| Crystal | Symmetry | Case | Method | Remark | Result |
|---|---|---|---|---|---|
| Nb3VSi2Sn2 | P-6m2 | - | PBEsol | doubtful | density of states within about 0.4 eV of the Fermi energy 0.457 states/eV per atom |
| Hf2InP | P63/mmc | +0.75% biaxial strain in the (0001) plane | PBEsol | - | V/N 20.3 Å³ per atom |
| Nb2Mg4O9 | P63/m | - | LC-ωPBE | - | calculated band gap 11.26 eV |
| Al2Mo5W | P-4m2 | - | PET-OMat-S (machine-learned potential) | - | Voigt–Reuss–Hill shear modulus 117.2 GPa; VRH Young's modulus 298.5 GPa; C11 463.6 GPa; C12 107.0 GPa; C13 120.0 GPa; C33 363.7 GPa |
| TiSHBr | R3m | - | HSE06+D3 | - | mass per unit volume 4.289 g/cm^3; average nearest-neighbour interatomic distance 2.215 angstrom; unit-cell edge length a 3.308 angstrom; length of lattice vector c 19.71 angstrom; mean Br-site bond distance (CN = 6) 2.631 angstrom |
| PtRh2Sr2 | Immm | - | LDA | - | density of states within about 0.2 eV of the Fermi energy 0.780 states/eV per atom |
| CdZnPbO4 | P2/m | - | HSEsol | - | calculated band gap 1.22 eV |
| SiCl3 | R-3 | ε_biax = -2.4% in the (0001) plane, all other strains zero | optB88-vdW | doubtful | me* 1.29 m_0 |
| AgRu3Ti8 | P4/mmm | - | HSE06 | - | density of states within about 0.4 eV of the Fermi energy 0.594 states/eV per atom; Voigt–Reuss–Hill shear modulus 84.89 GPa; VRH Young's modulus 215.8 GPa; C11 331.0 GPa; C12 76.54 GPa; C13 101.5 GPa |
| C12H14N4O6Zn | P-1 | at 0.5 GPa | rVV10 | - | softest optical mode frequency at q = 0 (negative if unstable) 36.88 cm⁻¹ |
| CdMn3Ge2 | P6/mmm | - | HSE03 | - | calculated band gap 0.00 eV |
| CeLi2N2 | P-3m1 | - | TM | - | hole conductivity effective mass (directional harmonic mean) 0.988 m_0 |
| In3AuZr4 | P4/mmm | - | r2SCAN+SOC | - | V/N 21.3 Å³ per atom |
| GaAg | Pm-3m | - | LDA | - | formation energy from the elements 0.06 eV per atom |
| BaLa2O4 | Cmcm | +1.5% uniaxial strain along [100], other dimensions held | vdW-DF2 | - | calculated min. direct gap 2.880 eV |
| ZrPd2Sb | P63/mmc | on the lattice of ZrNi2Sb | r²SCAN | - | C33 383.4 GPa; C44 85.56 GPa; VRH Poisson's ratio 0.385; longitudinal sound velocity vl (polycrystalline) 6.112 km/s; S-wave velocity of the polycrystalline material 2.640 km/s; elastic-constant Debye temperature TD 353.8 K |
| AgCuHgSiS4 | I-4 | - | PET-OMAD-S+D3(BJ) (machine-learned potential) | - | softest optical mode frequency at q = 0 (negative if unstable) 29.60 cm⁻¹ |
| silica (SiO2) | P6322 | - | r²SCAN | - | hole conductivity effective mass (directional harmonic mean) 1.683 m_0 |
| WIn6O12 | R-3 | (10-10)-plane biaxial strain: +0.8% | DD-RSH-CAM | - | calculated min. direct gap 4.461 eV |
| Al2Cu4Y | I4/mmm | - | HSE06 | - | density of states within about 0.2 eV of the Fermi energy 0.294 states/eV per atom |
| Ga2InPdLa | Imm2 | (100)-plane biaxial strain: +1.5% | GAM | - | density of states within about 0.2 eV of the Fermi energy 0.542 states/eV per atom |
| In2GaPAs2 | Imm2 | - | r²SCAN | - | softest optical mode frequency at q = 0 (negative if unstable) 56.36 cm⁻¹ |
| Al6BP7 | R3m | - | r²SCAN | - | V/N 19.3 Å³ per atom |
| Cu4Ni3Mo | P-4m2 | - | PBEsol | - | elastic-constant Debye temperature TD 362.7 K; spin polarization near EF 1.01 % |